Computed values

trigonal Ge2Ga2Te5 [P-3m1], under biaxial strain of +3% in the (0001) plane | r2SCAN+rVV10 | average in-plane stress (tensile positive): 2.544 GPa
Ag2InSn [P3m1], +1.6% biaxial strain in the (0001) plane | DFT-PBEsol | average in-plane stress (tensile positive): 1.409 GPa
orthorhombic MoWO6 [Pmm2], under biaxial strain of -2.4% in the (001) plane | DFT-PBE | average in-plane stress (tensile positive): -8.399 GPa
monoclinic HfO2 [P21/c], +0.75% biaxial strain in the (001) plane | DFT-PBE | average in-plane stress (tensile positive): 2.976 GPa
tetragonal tantalum tetratelluride (TaTe4) [P4/mcc], under biaxial strain of -3.6% in the (001) plane | DFT-PBE | average in-plane stress (tensile positive): -3.842 GPa
orthorhombic Sn2ZrBa3O9 [Cmmm], under biaxial strain of -2.25% in the (001) plane | DFT-PBE | average in-plane stress (tensile positive): -7.491 GPa
LaSb2 [Cmce], -1.2% biaxial strain in the (001) plane | DFT-PBEsol | average in-plane stress (tensile positive): -1.288 GPa
Ga3AsSb2 [I-4m2], -3% biaxial strain in the (001) plane | DFT (LDA) | average in-plane stress (tensile positive): -3.352 GPa
monoclinic titanium orthosilicate (TiSiO4) [C2], ε_biax = +1.5% in the (001) plane, all other strains zero | MACE-MPA-0 (machine-learned potential) | average in-plane stress (tensile positive): 1.263 GPa
tetragonal W2Si3C5 [I-4m2], under biaxial strain of -3% in the (001) plane | DFT-r2SCAN | average in-plane stress (tensile positive): -12.10 GPa
orthorhombic In3SbBi2 [Pmm2], under biaxial strain of -1% in the (001) plane | PBE+D3 | average in-plane stress (tensile positive): -0.555 GPa
hcp Cu [P63/mmc], +1.6% biaxial strain in the (0001) plane, other dimensions held | PBE+D3(BJ) (remark: doubtful) | average in-plane stress (tensile positive): 6.421 GPa